We ran r2SCAN+D3(BJ)-ATM on Rb2P3N3 (#69) (remark: doubtful: the cell and its end members may not have kept one structure) and found that its mixing energy relative to RbN3 and RbP3 in the I4/mcm structure is 134.6 meV per atom.
We ran r2SCAN meta-GGA on Rb2P5N (#69) (remark: doubtful: two programs disagree under PBEsol) and found that its mixing energy relative to RbN3 and RbP3 in the I4/mcm structure is 11.15 meV per atom.